## LaY (space group P6̄m2), at 2 GPa
LDA results
ΔV/V: -4.770 %

## Sn₇Si₅ (space group P3m1), at 1.5 GPa
PBEsol results
ΔV/V: -2.587 %